Calculated properties

Ta$_{2}$O$_{3}$F$_{4}$ (space group P4/m) by HSE => total (electronic + ionic) dielectric constant 21.5
half-Heusler CaAuBi, temperature: 300, doping: 20 by scattering in proportion to the density of states in r²SCAN with spin-orbit coupling => n-type Seebeck coefficient S (n = 10²⁰ cm⁻³, T = 300 K, scattering rate ∝ DOS) -21 μV/K, thermopower at p = 10²⁰ cm⁻³ and T = 300 K with a scattering rate proportional to the density of states -20 μV/K